First-principles data

formula; symmetry; method; remark; Fermi surface area (both spin channels included) [Å⁻²]; average Fermi velocity [×10⁵ m/s]; density of states at the Fermi level [states/(eV atom)]
B2 RuGa; Pm-3m; r2SCAN; not checked against measurements; 52.4; 6.89; 0.878